[B3LYP-D4/C-PCM with no outer waters] aqueous [MnO4]⁻, tetrahedral, singlet: Mn–O bond length for the oxo ligand = 1.596 angstrom